Simulation summary

- a-In-Zn-O (cation ratio In:Zn = 2:1), O atom (bonded to 3 In and 1 Zn; 2.75 Å from the defect) at interstitial H (charge -1; as a hydroxyl; nearest metals In at 2.4 Å, In at 2.7 Å, In at 2.7 Å, In at 2.8 Å and Zn at 2.8 Å): LAK on r2SCAN geometries (remark: such values missed their lab check; a learned potential made the glass; the structure isn't a minimum in HSE06; it may ionize in a larger cell; metals trap two of the electrons, and in HSE06 such forms are almost never as stable as charge +1) quadrupole coupling C_Q of ¹⁷O 1.80 MHz
- amorphous In-Ga-Zn oxide (In:Ga:Zn = 2:1:1), O atom (bonded to 2 In and 2 Zn at 1.94 to 2.23 Å), defect-free, quenched sample 8: HSE06 on r2SCAN geometries (remark: such values missed their lab check; a learned potential made the glass) quadrupole coupling C_Q of ¹⁷O 2.52 MHz
- amorphous In-Zn oxide (In:Zn = 1:3), O atom (bonded to 2 In and 1 Zn; 3.68 Å from the defect) at interstitial H (charge -1; as a hydroxyl; nearest metals Zn at 2.3 Å, Zn at 2.5 Å, Zn at 2.7 Å, In at 2.7 Å and In at 2.7 Å): HSE06 on r2SCAN geometries (remark: such values missed their lab check; a learned potential made the glass; it may ionize in a larger cell; metals trap two of the electrons, and in HSE06 such forms are almost never as stable as charge +1) quadrupole coupling C_Q of ¹⁷O 4.20 MHz
- a-In-Zn-O (cation ratio In:Zn = 5:1), O atom (bonded to 4 In at 2.15 to 2.22 Å), melt-quench model no. 5, without defects: HSE06 on r2SCAN geometries (remark: such values missed their lab check; a learned potential made the glass) quadrupole coupling C_Q of ¹⁷O -2.89 MHz
- a-In-Ga-O (cation ratio In:Ga = 1:2), O atom (bonded to 2 In and 1 Ga; 3.76 Å from the defect) at an O vacancy (charge 0; the missing O was bonded to 2 In and 2 Ga; nearest metals Ga at 1.5 Å, In at 1.8 Å, In at 2.2 Å, Ga at 2.5 Å and Ga at 3.7 Å): HSE06 on r2SCAN geometries (remark: such values missed their lab check; a learned potential made the glass) quadrupole coupling C_Q of ¹⁷O 6.24 MHz
- a-In-Zn-O (cation ratio In:Zn = 1:2), O atom (bonded to 4 Zn at 1.93 to 2.00 Å), melt-quench model no. 6, without defects: DFT-r2SCAN (remark: such values missed their lab check; a learned potential made the glass) quadrupole coupling C_Q of ¹⁷O 2.44 MHz, field-gradient asymmetry η 0.53
- In-Ga-Zn oxide (amorphous, 1:2:1 metal atomic ratio), O atom (bonded to 1 In, 1 Ga and 1 Zn; 3.27 Å from the defect) at an O vacancy (charge +2; the missing O was bonded to 1 In and 2 Ga; nearest metals Ga at 2.1 Å, Ga at 2.3 Å, In at 3.2 Å, In at 3.4 Å and Ga at 3.5 Å): LAK on r2SCAN geometries (remark: such values missed their lab check; a learned potential made the glass; the structure isn't a minimum in HSE06; includes a lasting rearrangement of the glass) quadrupole coupling C_Q of ¹⁷O 3.92 MHz
- In-Ga-Zn oxide (amorphous, 1:4:1 metal atomic ratio), O atom (bonded to 3 Ga; 2.83 Å from the defect) at an O vacancy (charge +2; the missing O was bonded to 1 In, 1 Ga and 1 Zn; nearest metals Ga at 2.0 Å, Zn at 2.3 Å, In at 2.8 Å, Ga at 3.1 Å and Zn at 3.1 Å): DFT-r2SCAN (remark: such values missed their lab check; a learned potential made the glass; includes a lasting rearrangement of the glass) quadrupole coupling C_Q of ¹⁷O 5.47 MHz, field-gradient asymmetry η 0.03